Computed values

Re5S6Se4 (space group Cm) | r2SCAN+D3(BJ) | average nearest-neighbor distance at the 6-coordinate Re site: 2.447 Å